Simulation summary

Cl6Hg2Mg in #12 by r²SCAN+rVV10 (remark: doubtful: it includes the strain energy of another functional's geometry) -> formation energy per atom -1.25 eV per atom
As4BeSn2Zn in #82 by HSE06 -> formation energy per atom -0.26 eV per atom